Computed values

Rb3Li5GeO6 (No. 66) was studied in r²SCAN, where its magnetic moment equals 0.00 μB/atom.